crystal, system, functional, remark, passivation reaction energy (negative if exothermic) exchanging atoms with grey As and Si (Fermi level at mid-gap of Si) [eV]
Si4O5N2 on Si(001), "Si dangling bond (backed by three Si, a centre of the Pb family) with As in place of the Si near the interface, 0.9 Å into the Si from interface 1", HSE06, one site in one model; not checked against measurements, -1.20